{"compound": "an N dangling bond (backed by three Ga) with added F near the interface of Si3N4 on the polar faces of Al0.25Ga0.75N", "system": "1.0 Å into the Al0.25Ga0.75N from interface 2, the N face, (000-1), of Al0.25Ga0.75N against Si3N4", "method": "HSE06", "remark": "one site in one model; the site was built around H, so may be tight; a lower structure may be missing; the passivant doesn't stay bonded at the defect; the defect moves or rebonds away from this site; its depth differs with its charge; not checked against measurements", "binding energy (positive if bound) relative to interstitial F 6.0 Å into the Al₀.₂₅Ga₀.₇₅N, Fermi level at mid-gap of Al₀.₂₅Ga₀.₇₅N [eV]": 1.25, "fluorine binding energy (> 0 if bound) relative to the interstitial 6.0 Å within Al₀.₂₅Ga₀.₇₅N, E_F at the CBM of Al₀.₂₅Ga₀.₇₅N [eV]": 1.06}